Simulation summary

CrAsTe (P2₁3) by DFT-r2SCAN => nearest-neighbour bond length d(Cr–As) 2.58 angstrom, nearest-neighbour bond length d(As–Te) 2.62 angstrom
SrCr2O4 (P21/m) by r2SCAN+U => nearest-neighbour bond length d(Cr–O) 1.98 angstrom, nearest-neighbour bond length d(Sr–O) 2.48 angstrom
Rh₅Sn₇ (I4mm) by DFT-r2SCAN => nearest-neighbour bond length d(Rh–Sn) 2.58 angstrom
Ni₂MnIn (I4/mmm) by DFT-r2SCAN => nearest-neighbour bond length d(Ni–In) 2.62 angstrom, nearest-neighbour bond length d(Ni–Mn) 2.62 angstrom
Ti₆MnRu₅ (Immm) by DFT-r2SCAN => nearest-neighbour bond length d(Ti–Mn) 2.60 angstrom, nearest-neighbour bond length d(Ti–Ru) 2.62 angstrom
KEr₂Cu₃Se₅ (Cmcm) by DFT-r2SCAN => nearest-neighbour bond length d(Cu–Se) 2.41 angstrom, nearest-neighbour bond length d(Er–Se) 2.76 angstrom, nearest-neighbour bond length d(K–Se) 3.35 angstrom
RbAu₄In₆ (P6̄m2) by DFT-r2SCAN => nearest-neighbour bond length d(Au–In) 2.84 angstrom, nearest-neighbour bond length d(Rb–In) 3.59 angstrom
FrPd₂Cl₈ (P2/m) by r2SCAN+rVV10 => nearest-neighbour bond length d(Pd–Cl) 2.29 angstrom, nearest-neighbour bond length d(Fr–Cl) 3.55 angstrom
Tl₃DyAs₂O₆ (P3̄m1) by DFT-r2SCAN => nearest-neighbour bond length d(As–O) 1.77 angstrom, nearest-neighbour bond length d(Dy–O) 2.26 angstrom, nearest-neighbour bond length d(Tl–O) 2.97 angstrom
CaLaPdSi₃ (Fmmm) by DFT-r2SCAN => minimum Si–Si interatomic distance 2.37 angstrom, nearest-neighbour bond length d(Pd–Si) 2.38 angstrom, nearest-neighbour bond length d(La–Si) 3.20 angstrom, nearest-neighbour bond length d(Ca–Si) 3.22 angstrom
ordered LaRh₂Ge₁.₅Si₀.₅ (P4̄m2) by DFT-r2SCAN => nearest-neighbour bond length d(Rh–Ge) 2.46 angstrom, nearest-neighbour bond length d(Rh–Si) 2.46 angstrom, nearest-neighbour bond length d(La–Ge) 3.24 angstrom
LiGdAu₂ (P6₃/mmc) by DFT-r2SCAN => nearest-neighbour bond length d(Li–Au) 2.72 angstrom, nearest-neighbour bond length d(Gd–Au) 3.04 angstrom